Q: What does PBE give for Ru2Cu [P4/mmm]?
A: The calculated bandgap energy is 0.00 eV.

Q: What does r2SCAN+rVV10 give for ordered Sn1.5Si0.5C [P3m1, #156] (under biaxial strain of +2.4% in the (0001) plane)?
A: The calculated bandgap energy is 0.00 eV.

Task: estimate the PBEsol result for Ga2Mn3Lu3Si [P-6, #174] (under biaxial strain of -1% in the (0001) plane).
Answer: calculated bandgap energy 0.00 eV

Q: What does r2SCAN give for SnTi2PbO6 [P4/mmm, #123]?
A: The calculated bandgap energy is 1.53 eV.

Task: estimate the PBE result for CsCl-type TiPd.
Answer: calculated bandgap energy 0.00 eV

Q: What does rev-vdW-DF2 give for MoWS3Se [P3m1, #156] (under biaxial strain of +2% in the (0001) plane)?
A: The calculated bandgap energy is 0.38 eV.

Q: What does PBE give for ordered Cd0.2Hg0.8Te [I-4m2, #119]?
A: The calculated bandgap energy is 0.00 eV.
In the lab, Cd0.2Hg0.8Te (alloy, F-43m) shows a band gap of 0.16 eV (298 K, optical absorption).

Q: What does MS2 give for K2AgF4 (potassium tetrafluoroargentate(II)) [I4/mmm, #139]?
A: The calculated bandgap energy is 0.00 eV.